DFT results

PBEsol run on tetragonal BaCu2As2 [P4/nmm], applied [001]–[100] shear of +1.2% finished: lowest optical phonon frequency at Γ (imaginary shown as negative) = 52.44 1/cm
PET-OMat-S (machine-learned potential) run on TiNbMoGe [P4mm] finished: lowest optical phonon frequency at Γ (imaginary shown as negative) = 150.8 1/cm
HSE06 run on tetragonal Sr2MnO2F2 [I4/mmm] (remark: not the ground state; doubtful: the run may have ended in a false, metastable or unconverged electronic or spin state) finished: lowest optical phonon frequency at Γ (imaginary shown as negative) = 120.5 1/cm
PET-OMAD-S (machine-learned potential) run on cubic Hf2RuCu [Fm-3m], under uniaxial strain of -1.6% in the [110] direction finished: lowest optical phonon frequency at Γ (imaginary shown as negative) = 93.82 1/cm
r2SCAN run on tetragonal CaFe2Al3 [P4/mmm], applied [110]–[001] shear of +1.12% finished: lowest optical phonon frequency at Γ (imaginary shown as negative) = 113.9 1/cm
MACE-MPA-0 (machine-learned potential) run on Ba2PdO4 [Cmmm] finished: lowest optical phonon frequency at Γ (imaginary shown as negative) = 64.18 1/cm
HSE06 run on cubic Rb2NaCaF6 [Fm-3m], P = 12 GPa finished: lowest optical phonon frequency at Γ (imaginary shown as negative) = -56.09 1/cm
HSE06 run on cubic Zr3ZnC [Pm-3m] finished: lowest optical phonon frequency at Γ (imaginary shown as negative) = 124.0 1/cm